Calculated properties

crystal, symmetry, case, method, electron affinity by HSE06 at the most stable face [eV]
nickel metavanadate(001), C2/m, -, "HSE06, with the vacuum from r2SCAN+rVV10", 4.18
HgAs₂O₆(101̄2), P3̄1m, -, "HSE06, with the vacuum from r2SCAN+rVV10", 5.83
V₂O₅·3H₂O(001), P1, -, "HSE06, with the vacuum from r2SCAN+rVV10", 6.69
NiCrO4, Cmcm, (011) surface, "HSE06, with the vacuum from r2SCAN+rVV10", 5.50
AgSnF₆(010), P1̄, -, "HSE06, with the vacuum from r2SCAN+rVV10", 7.53
LiScU₂O₄Cl₈(001), C2, -, "HSE06, with the vacuum from r2SCAN+rVV10", 5.31
Ag4Nb5MoO15F5, P1, (100) surface, "HSE06, with the vacuum from r2SCAN+rVV10", 6.63
GaTi₂VO₈(001), Cmce, -, "HSE06, with the vacuum from r2SCAN+rVV10", 5.93
Hg3Al2Sn6I16Cl8, P-1, (001) surface, "HSE06, with the vacuum from r2SCAN+rVV10", 5.58
Rb₂UO₂Cl₄·2H₂O(010), P1̄, -, "HSE06, with the vacuum from r2SCAN+rVV10", 3.84
Ag2Nb3O7F3, Cc, (010) surface, "HSE06, with the vacuum from r2SCAN+rVV10", 5.20